Compound; Space group; Functional; Remark; ΔH_mix relative to Ba₂NH (P3̄m1) and Sr₂NH (P3̄m1) [meV atom⁻¹]
BaSr₅N₃H₃; P31m; WC; doubtful: it includes the strain energy of another functional's geometry; 2.598